PET-OMat-S (machine-learned potential) run on InCo₄S₈(001) surface (F-43m), 9.6 Å thick film finished: specific surface energy = 0.36 J/m²
DFT-PBEsol run on Hf₂Mg₃(11-20) surface (R-3m), 11.1 Å thick film finished: specific surface energy = 1.32 J/m²
hybrid DFT (HSE06) run on CaSrNCl(11-20) surface (R3m), 3.7 Å thick film finished: specific surface energy = 0.60 J/m²
HISS run on BiZnCu(110) surface (F-43m), 10.9 Å thick film (remark: doubtful: it includes the strain energy of another functional's geometry) finished: specific surface energy = 0.57 J/m²
hybrid DFT (HSE06) run on NiMoB₂(110) surface (P2₁/m), 11.6 Å thick film (remark: doubtful: it includes the strain energy of another functional's geometry) finished: specific surface energy = 2.91 J/m²
MACE-MPA-0 (machine-learned potential) run on PtCo₂(110) surface (I4/mmm), 7.4 Å thick film finished: specific surface energy = 2.13 J/m²
DFT (LDA) run on BiBaS₂F(101) surface (P4/nmm), 11.8 Å thick film (remark: doubtful: it includes the strain energy of another functional's geometry) finished: specific surface energy = 0.73 J/m²
hybrid DFT (HSE06) run on SnRh₂Y(100) surface (I4/mmm), 4.5 Å thick film (remark: doubtful: it includes the strain energy of another functional's geometry) finished: specific surface energy = 1.09 J/m²